Simulation summary

Crystal, Symmetry, System, Method, Calculated electronic band gap [eV]
Zn2SSe, Pmc21, "(010) surface, 13.7 Å film", PBE, 1.66